formula & symmetry & system & theory & theoretical lowest direct bandgap [eV] \\
\hline
BiHgBaNa & #216 & +0.5% isotropic strain within the (111) plane & GW (G0W0 from r2SCAN) & 1.221 \\
NiPtO4 & P-3m1 & -2% uniaxial strain along [0001] & r2SCAN+rVV10 & 0.684 \\